Ta2VIr3Rh3Zn3 (Imm2); DFT-r2SCAN; formation energy: -0.60 eV/atom
TiRu2PtAl2 (Cmmm); RPA@r2SCAN; formation energy: -0.90 eV/atom
Y3Rh2In (P4/mmm); DFT-r2SCAN; formation energy: -0.81 eV/atom
Cd2Mg2STe3 (Cm); TM; formation energy: -0.67 eV/atom